- Co₃FeGe in No. 160: DFT-PBEsol electrical resistivity due to phonon scattering at 300 K along the least resistive direction 7.77 μΩ cm, mean spin polarisation of the phonon-limited current 90 %, magnitude of the mean spin polarization P of the phonon-limited conductivity 90 %, maximum current spin polarization in any direction (electron–phonon scattering only) 93 %
- inverse Heusler Mn₂RuSi: DFT-PBEsol electrical resistivity due to phonon scattering at 300 K along the least resistive direction 26.19 μΩ cm
- SrAu2Sb2 in P21/m: DFT-PBEsol electrical resistivity due to phonon scattering at 300 K along the least resistive direction 32.18 μΩ cm, electrical resistivity anisotropy ratio (max/min) 3.13, ρph(77 K) from Ziman's resistivity formula 9.71 μΩ cm, phonon-limited temperature coefficient of resistivity α (300 K) 0.340 % per K, electron momentum relaxation time at 300 K (Drude model) 7.9 fs, DFT-PBEsol intraband plasma frequency 3.79 eV
- AgBaO₂ in No. 123: DFT-PBEsol electrical resistivity due to phonon scattering at 300 K along the least resistive direction 12.28 μΩ cm, electrical resistivity anisotropy ratio (max/min) 97.37, ρph(77 K) from Ziman's resistivity formula 1.03 μΩ cm, phonon-limited temperature coefficient of resistivity α (300 K) 0.457 % per K, electron momentum relaxation time at 300 K (Drude model) 14.6 fs, DFT-PBEsol intraband plasma frequency 4.27 eV
- CN₃Zr₄ in No. 166: DFT-r2SCAN electrical resistivity due to phonon scattering at 300 K along the least resistive direction 15.68 μΩ cm
- C₃Hf₂Zr in No. 164: DFT-PBEsol electrical resistivity due to phonon scattering at 300 K along the least resistive direction 14.44 μΩ cm, electrical resistivity anisotropy ratio (max/min) 1.01, ρph(77 K) from Ziman's resistivity formula 0.95 μΩ cm, phonon-limited temperature coefficient of resistivity α (300 K) 0.515 % per K, electron momentum relaxation time at 300 K (Drude model) 29.1 fs, DFT-PBEsol intraband plasma frequency 3.40 eV
- Ba₃LaO₄ in No. 12: DFT-r2SCAN electrical resistivity due to phonon scattering at 300 K along the least resistive direction 30.73 μΩ cm
- Bi₂La₃Te in No. 71: DFT-PBEsol electrical resistivity due to phonon scattering at 300 K along the least resistive direction 25.58 μΩ cm, electrical resistivity anisotropy ratio (max/min) 1.05, ρph(77 K) from Ziman's resistivity formula 5.24 μΩ cm, phonon-limited temperature coefficient of resistivity α (300 K) 0.346 % per K, electron momentum relaxation time at 300 K (Drude model) 17.6 fs, DFT-PBEsol intraband plasma frequency 3.25 eV
- NiRh₂Zn₃ in No. 164: DFT-r2SCAN electrical resistivity due to phonon scattering at 300 K along the least resistive direction 4.83 μΩ cm
- Ga₃Pd₄Sm₂ in No. 64: DFT-PBEsol electrical resistivity due to phonon scattering at 300 K along the least resistive direction 87.49 μΩ cm, electrical resistivity anisotropy ratio (max/min) 1.06, ρph(77 K) from Ziman's resistivity formula 18.51 μΩ cm, phonon-limited temperature coefficient of resistivity α (300 K) 0.346 % per K, electron momentum relaxation time at 300 K (Drude model) 5.8 fs, DFT-PBEsol intraband plasma frequency 3.04 eV
- S₂Sc₃Si in No. 71: DFT-r2SCAN electrical resistivity due to phonon scattering at 300 K along the least resistive direction 15.46 μΩ cm
- InNZr₂ in No. 194: DFT-r2SCAN electrical resistivity due to phonon scattering at 300 K along the least resistive direction 30.47 μΩ cm
- V3N2 in R-3c: DFT-r2SCAN electrical resistivity due to phonon scattering at 300 K along the least resistive direction 52.96 μΩ cm
- Mo2BC in Cmcm: DFT-r2SCAN electrical resistivity due to phonon scattering at 300 K along the least resistive direction 36.10 μΩ cm
- MgS₃Y₂ in No. 164: DFT-PBEsol electrical resistivity due to phonon scattering at 300 K along the least resistive direction 27.47 μΩ cm, electrical resistivity anisotropy ratio (max/min) 9.53, ρph(77 K) from Ziman's resistivity formula 6.05 μΩ cm, phonon-limited temperature coefficient of resistivity α (300 K) 0.365 % per K, electron momentum relaxation time at 300 K (Drude model) 9.9 fs, DFT-PBEsol intraband plasma frequency 3.55 eV
- GeS₃Y₄ in No. 166: DFT-r2SCAN electrical resistivity due to phonon scattering at 300 K along the least resistive direction 37.56 μΩ cm
- C₂LuNb in No. 166: DFT-PBEsol electrical resistivity due to phonon scattering at 300 K along the least resistive direction 20.99 μΩ cm, electrical resistivity anisotropy ratio (max/min) 1.25, ρph(77 K) from Ziman's resistivity formula 1.97 μΩ cm, phonon-limited temperature coefficient of resistivity α (300 K) 0.471 % per K, electron momentum relaxation time at 300 K (Drude model) 20.0 fs, DFT-PBEsol intraband plasma frequency 3.18 eV
- Zr2MoSi2 in P4/mbm: DFT-r2SCAN electrical resistivity due to phonon scattering at 300 K along the least resistive direction 41.42 μΩ cm
- AlNTi₂ MAX phase: DFT-r2SCAN electrical resistivity due to phonon scattering at 300 K along the least resistive direction 15.90 μΩ cm
- Hf4CuSi3 in Pmm2: DFT-r2SCAN electrical resistivity due to phonon scattering at 300 K along the least resistive direction 20.70 μΩ cm
- BeSe₅Y₆ in No. 12: DFT-PBEsol electrical resistivity due to phonon scattering at 300 K along the least resistive direction 33.26 μΩ cm, electrical resistivity anisotropy ratio (max/min) 1.03, ρph(77 K) from Ziman's resistivity formula 5.32 μΩ cm, phonon-limited temperature coefficient of resistivity α (300 K) 0.372 % per K, electron momentum relaxation time at 300 K (Drude model) 13.4 fs, DFT-PBEsol intraband plasma frequency 3.29 eV
- Cd₅Li₂ in No. 15: DFT-r2SCAN electrical resistivity due to phonon scattering at 300 K along the least resistive direction 9.95 μΩ cm
- Fe₁₃Ir₃ in No. 221: DFT-PBEsol electrical resistivity due to phonon scattering at 300 K along the least resistive direction 15.91 μΩ cm, mean spin polarisation of the phonon-limited current 14 %, magnitude of the mean spin polarization P of the phonon-limited conductivity 14 %, maximum current spin polarization in any direction (electron–phonon scattering only) 14 %
- InSi₂Y₂ in No. 127, spin-orbit: if heavy: DFT-r2SCAN electrical resistivity due to phonon scattering at 300 K along the least resistive direction 28.87 μΩ cm, electrical resistivity anisotropy ratio (max/min) 1.11, phonon-limited resistivity at 77 K from the Ziman formula (r2SCAN, including any spin-orbit correction) 4.57 μΩ cm, relative increase in electron-phonon resistivity with temperature at 300 K in r²SCAN (spin-orbit correction included, if any) 0.372 % per K, Drude relaxation time at 300 K (r2SCAN, with any spin-orbit correction) 11.8 fs, plasma frequency (r2SCAN, with any SOC correction) 3.65 eV